Simulation summary

| Compound | Symmetry | Case | Theory | Result |
|---|---|---|---|---|
| NbMoS4 | R3m, rhombohedral | +1.6% [1-100] uniaxial strain | GFN1-xTB (tight binding) | density of states within about 0.2 eV of the Fermi energy 0.754 states/eV per atom; energy relative to the unstrained structure 1.638 meV atom⁻¹; tension-positive uniaxial stress 1.823 GPa |
| BN | P-6m2, hexagonal | - | rev-vdW-DF2 | density of states within about 0.2 eV of the Fermi energy 0.218 states/eV per atom; average band velocity magnitude at E_F 8.618 10⁵ m/s; total energy with respect to the P63/mmc structure 2533 meV atom⁻¹ |
| CaCuOS | Cmcm, orthorhombic | - | AM05 | density of states within about 0.2 eV of the Fermi energy 0.598 states/eV per atom |
| Ti5Al2C3 | R-3m, rhombohedral | ε_biax = -2% in the (0001) plane | PBE | density of states within about 0.2 eV of the Fermi energy 0.352 states/eV per atom; energy relative to the unstrained structure 12.89 meV atom⁻¹; half-trace of the in-plane stress tensor (compression negative) -7.943 GPa |